Calculations on the reaction H2O(g) → OH* + H* (dissociative adsorption) at two neighbouring rebonded atoms at a step's foot (bare Si and bare Si) on adsorbate-free Si(001)-2×1 with SB steps in the rebonded configuration (surface supercell of 4.73 nm²) with RPBE//r2SCAN+rVV10 (remark: not checked against measurements; the steps were kept buckled, though a level form with spins is lower in some methods) yield a pre-reaction adsorption energy, negative when bound of -0.47 eV.